First-principles data

compound	symmetry	functional	computed Eg^dir [eV]
ordered AlTe0.5Se0.5	R3m, rhombohedral	HSE03	1.849